Si jump along O-Si⁴⁺-O around site 9 of Si(110)/SiO$_{2}$ interface model B (Si-O-Si bond angles of 130° and 122°) | HSE | formation energy E$_{f}$ relative to the atom in bulk crystalline Si 3.93 eV | reaction energy ΔE for the diffusion step -1.61 eV | diffusion barrier 0.652 eV
elementary diffusion step of germanium along O–Si(IV)–O at the SiO$_{2}$/Si(001) interface with -5.0% applied strain (model A, around site 3, Si–O–Si bridge angles 124° and 162°) | PET-MAD (a learned potential) | formation energy E$_{f}$ relative to the atom in bulk crystalline Si 4.56 eV | reaction energy ΔE for the diffusion step 0.377 eV